Simulation summary

At the r2SCAN level, a near-interface V_O–H defect in the o-HfO$_{2}$(100)/a-SiO$_{2}$ stack (0.3 Å deep in the o-phase HfO$_{2}$, relative to interface 1) (remark: one site in one model; the passivant doesn't stay bonded at the defect; its depth differs with its charge; the same calculation in HSE06 missed its lab check) shows a CTL (+3/+1) relative to the o-HfO$_{2}$ VBM of 2.58 eV. According to PBE0-D3(BJ), the gas-phase reaction Ti(C5Me5)(OMe)3 + SiH4 → Ti(C5Me5)H(OMe)2 + SiH3(OMe) (remark: not checked against measurements) has a reaction entropy change at 298 K, 1 bar of 27 J/(mol K). At the PBEsol on r2SCAN geometries level, interstitial Mo in Ni3Si [Pm-3m] (remark: not checked against measurements; it pushes an atom of Ni off its site) shows a Mo defect formation energy (reference: elemental bulk Mo) of 4.89 eV. According to r2SCAN on r2SCAN+rVV10 geometries, HfS$_{2}$, P-3m1 phase, with 2.08% of S replaced by Br (6.2 × 10^20 cm^-3) (layered crystal in bulk form, neutral dopant superlattice, r2SCAN+rVV10 cell parameters of the undoped host, SOC excluded) (remark: not checked against measurements) has a Fermi-surface band velocity as a fraction of the undoped band's, corrected for folding by the dopant superlattice of 0.96, a fraction of spectral weight remaining in the unfolded band at the Fermi surface (FS) of 87 %, a projection of the band onto Br atoms at the Fermi surface of 0.2 % and a pre-doping band weight on the replaced atom at E$_{F}$ of 0.4 %. According to rev-vdW-DF2, Ta(HI)(NH)I$_{4}$* → Ta(NH)I$_{4}$* + HI* on TaN(10$\bar{1}$1) (ε phase, N-term.) (remark: this method puts whole depositions too far uphill) has a surface reaction energy ΔE, each adsorbate in its own cell of -3.16 eV. According to ωB97M-V/SMD//B3LYP-D4 with no outer waters, the aqueous conversion of [Zn(C10H8N2)(H2O)4]²⁺ (octahedral, singlet, ligand bound by 2 ring N) to [Zn(C10H8N2)(H2O)3]²⁺ (trigonal bipyramidal, singlet, ligand bound by 2 ring N) (balanced by liquid water; ligand, in any protonation state: 2,2′-bipyridine) (remark: not checked against measurements) has a standard Gibbs energy change at 25 °C of 7.6 kJ/mol. According to r2SCAN, a Ga atom (bonded to 4 O; 2.84 Å from the defect) at an O vacancy with one H 2.5 Å away (charge -1; as H on metal; the missing O was bonded to 3 Ga; the metals nearest to the vacant site are Ga at 1.1 Å, Ga at 1.6 Å, Ga at 2.5 Å, Ga at 3.1 Å and Ga at 3.4 Å) in Ga$_{2}$O$_{3}$ in the amorphous phase (remark: such values missed their lab check; a learned potential made the glass; metals trap two of the electrons) has a C_Q (e²qQ/h) of ⁷¹Ga of -19.7 MHz and a quadrupole asymmetry parameter η of 0.11. At the PBEsol on HSE06 geometries level, C on Al's site next to Ca on Al's site in alpha-Al2O3 [R-3c] (charge -1, spin 1/2, about C1 symmetry, nucleus: Ca with 6 O at 2.06 to 2.37 Å, part of the defect, 3.18 Å from the atom with the most spin) shows a ⁴³Ca nuclear quadrupole coupling constant of -4.23 MHz and a spin density integrated over the atom's Voronoi cell of 0.004 electrons. According to r2SCAN, an O atom (bonded to 3 In and 1 Ga; 3.53 Å from the defect) at interstitial H (charge +1; as a hydroxyl; nearest metals Ga at 2.4 Å, Zn at 2.7 Å, In at 2.7 Å, Ga at 2.8 Å and In at 3.2 Å) in amorphous 3:2:1 indium-gallium-zinc oxide (remark: such values missed their lab check; a learned potential made the glass) has a nuclear quadrupole coupling constant C_Q of ¹⁷O of 3.79 MHz and a quadrupole asymmetry parameter η of 0.33. According to r2SCAN+rVV10, polar orthorhombic (Pca21) Hf0.5Zr0.5O2 with Y on 12.5% of the cation sites and compensating vacancies on 3.12% of the O sites (clamped to the polar phase's (111) plane at -2% biaxial strain, in its own lowest orientation, one quasi-random Hf14Zr14Y4O62 cell) has an effective coordination number of Y of 6.9, a mean bond length of yttrium atoms of 2.279 Å, an effective coordination number of Hf of 6.5, a mean bond length of hafnium atoms of 2.112 Å, an effective coordination number of Zr of 6.6 and a mean bond length of zirconium atoms of 2.134 Å. According to BEEF-vdW on rev-vdW-DF2 geometries, an ordered monolayer of the amine C12H27N (R-NH2 → RNH2*, R = dodecyl) on uncoated RuO$_{2}$(110) substrate (Γ = 5.1 molecules nm⁻², 2/cell) (remark: not checked against measurements; r2SCAN+rVV10's magnetism here may be an artefact; not every molecule is bonded to the surface; without spin, though the layer may be magnetic) has a reaction energy per molecule relative to the uncoated surface and gas-phase molecules (negative = favorable) of -1.83 eV. At the r2SCAN+rVV10 level, a shorted capacitor of tetragonal (P4mm) BaTiO3 (001) between VN(001) electrodes (16 cation planes thick, ending in TiO2 below and BaO above, rock-salt VN strained to fit the film, abrupt single-domain model, polarized toward the top interface, planes counted from the interface that the polarization points away from) (remark: not checked against measurements) shows a layer-resolved out-of-plane cation–anion polar shift (cation layer 1) of 0.17 Å, a layer-resolved out-of-plane cation–anion polar shift (cation layer 2) of 0.13 Å, a layer-resolved out-of-plane cation–anion polar shift (cation layer 3) of 0.15 Å, a layer-resolved out-of-plane cation–anion polar shift (cation layer 4) of 0.14 Å, a layer-resolved out-of-plane cation–anion polar shift (cation layer 5) of 0.15 Å and a layer-resolved out-of-plane cation–anion polar shift (cation layer 6) of 0.13 Å. At the TASK on r2SCAN geometries level, cubic In$_{2}$O$_{3}$ (space group Ia-3) in which Nb replaces 1.56% of the In atoms (4.8×10²⁰ cm⁻³) (neutral dopant in a periodic supercell, site coordinated by 6 O, undoped r2SCAN lattice parameters, site symmetry 2, without SOC) (remark: not checked against measurements) shows a Fermi level position above the conduction band edge of the undoped host in the rigid-band approximation (RBA) at the same electron count of 1.110 eV and a rigid-band density of states at the Fermi level of the undoped host at the same electron concentration of 1.6e+21 per eV per cm³. According to HSE06 ΔSCF, a Ge atom (bonded to 3 Si at 2.41 to 2.53 Å and 1 Ge at 2.43 Å; 3.6 Å from the defect's centre; 6.5 Å into the Si0.75Ge0.25 from the other interface) at a Si vacancy (charge 0; 8.9 Å into the Si0.75Ge0.25 from the interface) in a stack of SiO$_{2}$ on the (001) surface of Si$_{0.75}$Ge$_{0.25}$ constrained in plane to the silicon lattice (remark: atoms' shifts narrowly missed their lab check; one small model of the interface; the alloy is an ordered stand-in) has a Ge 2p core-level shift (CLS) referenced to the same atom in the defect-free cell of 0.03 eV. At the r2SCAN level, diamond (Fd-3m) with 3.12% of the C atoms replaced by In (5.5×10²¹ cm⁻³) (periodic arrangement of neutral dopant atoms, cell size and shape as in the undoped r2SCAN bulk) (remark: not checked against measurements) shows a computed ΔE$_{g}$ from dopant-induced strain only of -0.213 eV. According to r2SCAN+rVV10//rev-vdW-DF2, SiBr$_{3}$* → SiBr$_{2}$* + Br* on the Mo/Si-terminated (110) surface of tetragonal MoSi$_{2}$ (remark: the same calculation in rev-vdW-DF2 missed its lab check) has a forward barrier E$_{a}$,fwd, referenced to the adsorbed reactant of 0.14 eV.